{"formula": "trigonal As2 Ga2 In1 Sb1", "sg": "P3m1", "case": "+4.5% (0001) biaxial strain", "xc": "MACE-MPA-0 (machine-learned potential)", "strain energy E_s [meV/atom]": 34.48, "avg. in-plane stress (+ = tension) [GPa]": 4.164}
{"formula": "monoclinic ordered YSc0.5In0.5N2", "sg": "P2/m", "case": "-0.8% (001) biaxial strain", "xc": "DFT (LDA)", "cell volume per atom [Å3/atom]": 12.7}
{"formula": "trigonal Br1 N1 Ta1", "sg": "P-3m1", "case": "+4.5% (0001) biaxial strain", "xc": "DFT-PBE", "DOS within ~0.4 eV of E_F [states/eV per atom]": 0.546}
{"formula": "tetragonal Na2 Zn1", "sg": "I4/mcm", "xc": "DFT-PBE", "crystallographic density D_x [g/cm^3]": 2.248, "mean NN distance [Å]": 3.050, "lattice constant a [Å]": 7.743, "c-axis length [Å]": 5.486, "avg. NN distance at the Zn site (10 neighbors) [Å]": 3.111}